We ran r²SCAN+rVV10 on a Cl atom (in Cl3Ge; bonded to Ge, and to Hf of the surface; one of 2 alike) of reacted GeCl4 (split into Cl3Ge (on Hf and O) and Cl (on Hf)) on ($\bar{1}$11)-oriented monoclinic HfO$_2$ after surface hydroxylation (2.3 × 10¹⁴ terminal and 2.3 × 10¹⁴ bridging OH groups/cm²) (adsorbed at an areal density of 0.76/nm²) (remark: other products may be lower) and found that its r(Cl-Ge) is 2.37 angstrom, its d(Cl–Hf_surf) is 2.76 angstrom and its height h above the top non-H atom of the adsorbate-free slab is 1.0 angstrom.